According to DFT-r2SCAN, AuBr3ClGa in P1 has a cell volume per atom of 34.0 A^3/atom.
At the rev-vdW-DF2 level, Pd2Cu2Sn in C2/m (+1% biaxial strain in the (001) plane) shows a DOS within ~0.2 eV of E_F of 0.395 states/eV per atom.
At the DFT-PBEsol level, Br2Cl2Rb2Zn in I4/mmm (remark: without LO-TO splitting) shows a highest optical phonon frequency at Γ of 197 cm⁻¹.
At the DFT-PBEsol level, Ti4Ag3Au5 in I4mm (I4mm order with 40% unlike pairs) shows a cell volume per atom of 16.7 A^3/atom.